Simulation summary

Formula, Case, Method, Remark, Result
gaseous Zn(OiPr), name: isopropoxozinc, CCSD(T)//ωB97X-D3(BJ), not checked against measurements, vertical ionization potential 8.17 eV; EA (vertical) 1.49 eV; adiabatic electron affinity 1.73 eV; vertical detachment energy (VDE) of the anion 2.05 eV
"dissociative (e,2e) reaction of gas-phase Ti(O)H2 leading to neutral TiH2 and the O⁺ ion", -, PBE0-D3(BJ)//ωB97X-D3(BJ), not checked against measurements, thermodynamic threshold (T = 0 K) 20.54 eV